Crystal & Symmetry & Case & Functional & Remark & Result \\
\hline
MgF₂(110) surface & - & top Mg atom (originally bonded to 5 F) carrying 2 CH3COO (the surface has 2 F fewer), 1.58 nm² cell & r2SCAN+rVV10 & a state may be metastable & net Bader charge on the Mg atom 1.79 e; net Bader charge of all ligands -1.74 e; outward displacement of the Mg atom 0.15 Å; shortest Mg–surface bond length 2.00 Å; number of remaining Mg–surface bonds 4 \\
rocksalt PbSe & Fm3̄m & magnesium on the lead site & r2SCAN+rVV10 & - & Q_Bader(Mg), q = 0 1.67 e \\
Ge4Se3S & P-1 & interstitial Mg, an ordered alloy & r2SCAN+rVV10 & the guest may have taken a host atom's site & Q_Bader(Mg), q = 0 1.63 e \\
MgCl₂(101̄4) surface & - & top Mg atom (originally bonded to 5 Cl) carrying 1 PF3, 1.56 nm² cell & r2SCAN+rVV10 & - & net Bader charge on the Mg atom 1.73 e; net Bader charge of all ligands -0.02 e; outward displacement of the Mg atom 0.09 Å; shortest Mg–surface bond length 2.42 Å; number of remaining Mg–surface bonds 5 \\